DFT results

We ran PBEsol on Fe substituting for Rh in V6RhGa (Pm-3) (1 in 4) and found that its mean density of states in a window of roughly ±0.4 eV centred on E_F is 1.061 states/eV per atom.
We ran vdW-DF2 on Pb substituting for Mg in Ca2MgPt4Al3 (P-4m2) (1 in 4) and found that its mean density of states in a window of roughly ±0.4 eV centred on E_F is 0.496 states/eV per atom.
When La2 Pt3 Si4 Sn1 (P-4m2) is calculated with MS-PBEl, the mean density of states in a window of roughly ±0.4 eV centred on E_F is 0.288 states/eV per atom.
We ran LDA on Sn(Al) in Heusler TaCo2Al (1 in 8) and found that its mean density of states in a window of roughly ±0.4 eV centred on E_F is 0.836 states/eV per atom, its degree of spin polarisation around E_F is -9.41 %, its total magnetic moment per cell is 10.32 Bohr magnetons and its maximum atom-resolved spin moment is 0.643 Bohr magnetons.
We ran HSE06 on a vanadium atom occupying a scandium lattice site in C1 Sc2 (P-3m1) (1 in 18) and found that its mean density of states in a window of roughly ±0.4 eV centred on E_F is 0.629 states/eV per atom.
When Si(As) (next to 3 Ir and 6 Zr) in As1 Ir1 Zr1 (P31m) (1 in 9) is calculated with r2SCAN (remark: doubtful: the average over energy may be far from the value at the Fermi level itself, and can even change the other way), the mean density of states in a window of roughly ±0.4 eV centred on E_F is 0.545 states/eV per atom.
We ran r2SCAN on Au(V) in Mg1 O4 V2 (I4_1/amd) (1 in 8) and found that its mean density of states in a window of roughly ±0.4 eV centred on E_F is 0.381 states/eV per atom, its degree of spin polarisation around E_F is -4.70 %, its total magnetic moment per cell is 0.941 Bohr magnetons and its maximum atom-resolved spin moment is 1.593 Bohr magnetons.
We ran HSE12 on V(Ni)^{0} in Ni1 Ta3 (Pm-3n) (32-atom cell) and found that its mean density of states in a window of roughly ±0.4 eV centred on E_F is 0.664 states/eV per atom.
We ran r²SCAN+D3(BJ)-ATM+SOC on C27 La2 Nb25 (R-3m) (far pair) and found that its mean density of states in a window of roughly ±0.4 eV centred on E_F is 0.347 states/eV per atom.
We ran PBEsol on V(Ta)^{0} in As1 Fe1 Ta1 (Pnma) (24-atom cell) and found that its mean density of states in a window of roughly ±0.4 eV centred on E_F is 0.730 states/eV per atom.
When Sn substituting for In (next to 4 Bi and 2 Te) in In3BiTe2 (I4/mmm) (1 in 15) is calculated with PBEsol, the mean density of states in a window of roughly ±0.4 eV centred on E_F is 0.369 states/eV per atom.
When L12 TaIr3 (Pm-3m) is calculated with optB88-vdW, the mean density of states in a window of roughly ±0.4 eV centred on E_F is 0.407 states/eV per atom.